Calculated properties

When MnZr6I12 (R-3) is calculated with r²SCAN+U+rVV10, the net magnetic moment μ is 0.00 μB per atom.
When Gd2CF2 (P-3m1) is calculated with DFT-r2SCAN, the net magnetic moment μ is 0.00 μB per atom.
We ran DFT-PBE on Lu3Ba2F13 (Cm) and found that its net magnetic moment μ is 0.00 μB per atom.
When Co4CeP2 (Cmmm) is calculated with DFT-r2SCAN, the net magnetic moment μ is 0.75 μB per atom.
We ran r²SCAN+rVV10 on AuCl (P2_1/m) and found that its net magnetic moment μ is 0.00 μB per atom.
We ran DFT-r2SCAN on NaRh6GeAs3 (P-6m2) and found that its net magnetic moment μ is 0.00 μB per atom.
When YbSrO2 (R-3m) is calculated with DFT-r2SCAN, the net magnetic moment μ is 0.00 μB per atom.
We ran DFT-PBE on Ti6InSb (Pm-3) and found that its net magnetic moment μ is 0.00 μB per atom.
We ran DFT-PBE on Cu3Ba2KAs3 (P-62m) and found that its net magnetic moment μ is 0.00 μB per atom.
When Eu2OBr2 (Ibam) is calculated with DFT-PBE, the net magnetic moment μ is 2.80 μB per atom.
When MgSc2Si2 (P4/mbm) is calculated with DFT-r2SCAN, the net magnetic moment μ is 0.00 μB per atom.
When RhZnIO6 (P312) is calculated with DFT-r2SCAN, the net magnetic moment μ is 0.00 μB per atom.
When ReTa (Pm-3m) is calculated with DFT-r2SCAN, the net magnetic moment μ is 0.00 μB per atom.
We ran r²SCAN+rVV10 on CuLiRb2Cl6 (Fm-3m) and found that its net magnetic moment μ is 0.00 μB per atom.
When CuNi6MnH2 (Fm-3m) is calculated with DFT-r2SCAN, the net magnetic moment μ is 0.62 μB per atom.
We ran DFT-PBE on Na3H5O10S2 (P-1) and found that its net magnetic moment μ is 0.00 μB per atom.
We ran DFT-r2SCAN on tavorite-type FeSO4F (C2/c) and found that its net magnetic moment μ is 0.00 μB per atom.
We ran DFT-r2SCAN on Na5GaS4 (P-421c) and found that its net magnetic moment μ is 0.00 μB per atom.
We ran r²SCAN+U on Al2CoNiO6 (R3) and found that its net magnetic moment μ is 0.30 μB per atom.
When SnAl3Ni4 (P4/mmm) is calculated with DFT-r2SCAN, the net magnetic moment μ is 0.00 μB per atom.
When Cu9Li5S9 (P3m1) is calculated with DFT-r2SCAN, the net magnetic moment μ is 0.00 μB per atom.
When AgCu2La2 (P4/mbm) is calculated with DFT-PBE, the net magnetic moment μ is 0.00 μB per atom.
When NbYO4 (I4_1/amd) is calculated with DFT-PBE, the net magnetic moment μ is 0.00 μB per atom.
When NiBiO3 (R3) is calculated with DFT-r2SCAN, the net magnetic moment μ is 0.00 μB per atom.
We ran r²SCAN+rVV10 on Au2SiS4 (P2/m) and found that its net magnetic moment μ is 0.00 μB per atom.
When UTh3O8 (R-3m) is calculated with r²SCAN+U (remark: the magnetic order is undecided), the net magnetic moment μ is 0.17 μB per atom.
We ran DFT-r2SCAN on ScCaNaF6 (P-6) and found that its net magnetic moment μ is 0.00 μB per atom.
We ran r²SCAN+rVV10 on Ag2InAlSe4 (P2221) and found that its net magnetic moment μ is 0.00 μB per atom.
When Sn2CuYLi4 (R3m) is calculated with DFT-r2SCAN, the net magnetic moment μ is 0.00 μB per atom.
We ran r²SCAN+rVV10 on Na(HF)2F·H2O (C2) and found that its net magnetic moment μ is 0.00 μB per atom.
We ran DFT-r2SCAN on Na2C2 (Pa-3) and found that its net magnetic moment μ is 0.00 μB per atom.
We ran r²SCAN+U on BaMnO2 (I-42d) and found that its net magnetic moment μ is 0.00 μB per atom.